First-principles data

- hcp palladium [P6_3/mmc, hexagonal]: r2SCAN, with independent particles Im(ñ) of the film at 248 nm 2.13, refractive index n of the film at 248 nm 1.26
- Hf2Ge [I4/mcm]: anisotropic Eliashberg theory in r2SCAN superconducting transition temperature from anisotropic Eliashberg theory with the r2SCAN functional 0.0 K
- Zn3BeS4 [R3m, rhombohedral]: HSE06 average volume per atom 18.6 Å3/atom
- Ca2GaSnN [P21/m]: HSE06 HSE06 BTE mean free path Λ50 at 50% thermal conductivity accumulation at room temperature 36.7 nm, four-phonon scattering fraction for heat-carrying phonons at room temperature (BTE, HSE06) 9.2 %, ratio of polycrystalline to single-crystal lattice thermal conductivity for 50 nm grains at room temperature in HSE06 59.4 %
- SrTi2O5 [Pmmn]: Boltzmann equation in r2SCAN off-diagonal fraction κOD/κL at room temperature (BTE, r2SCAN) 4.91 %, ratio of maximum to minimum directional lattice thermal conductivity at room temperature from the Boltzmann transport equation with the r2SCAN functional 2.39, smallest eigenvalue of the κL tensor at room temperature (r2SCAN-BTE) 4.58 W m-1 K-1, mean fractional phonon linewidth at room temperature from r²SCAN Boltzmann transport calculations 1.56 %, avg. lattice thermal conductivity (LTC) at room temperature with the r2SCAN meta-GGA 7.21 W m-1 K-1
- Mg2CdSe3 [Cc]: strained cells' stresses (r2SCAN) longitudinal modulus M passed to AMSET 72 GPa
- Co5Ru [Amm2, orthorhombic]: r²SCAN average volume per atom 11.3 Å3/atom
- Sr2La2O5 [Cmcm, orthorhombic]: TASK calculated TASK lowest direct band gap minus fundamental band gap 0.10 eV
- cadmium tetraphosphide [P2_1/c, monoclinic]: DD-r2SCANH with spin-orbit coupling excess of the smallest direct bandgap over the fundamental bandgap at the DD-r2SCANH level 0.19 eV
- Pd3AgBi [P2_1/m, monoclinic]: r²SCAN compression modulus 131 GPa
- rubidium molybdate [Pnma, orthorhombic], gap: G0W0, wavelength: 193, period: 100, width: 30, height: 150: r2SCAN+U with the gap of G0W0 from r2SCAN, with independent particles refractive index n of the film at 193 nm 1.99, Im(ñ) of the film at 193 nm 0.00
- sodium hexatitanate [C2/m, monoclinic]: r2SCANh calculated minimum direct band gap 4.38 eV, crystallographic density Dx 3.54 g/cm³, E_hull (compound itself excluded from the hull) -1 meV atom⁻¹ [experiment: band gap = 3.5 eV (powder)]